With r2SCAN+rVV10, we obtain for ZrTiN2I2 in Pmm2, #25 (-1.6% strain applied along the [100] axis) a computed band gap of 0.62 eV. With DFT-PBE, we obtain for Zn2SnGeO6 in C2/m, #12 (+2% strain applied along the [001] axis) a computed band gap of 1.45 eV. Calculations on InGa2As3 in Imm2, #44 with DFT (LDA) yield a volume of 23.8 Å^3/atom. Calculations on SnSiO4 in P-421m with LAK yield a direction-averaged hole mass mh (harmonic mean) of 1.599 mₑ.